| Crystal | Symmetry | Functional | CBM effective mass [m_e] |
|---|---|---|---|
| ordered Cs0.5K2.5As | P3m1 | SCAN+rVV10 | 0.16 |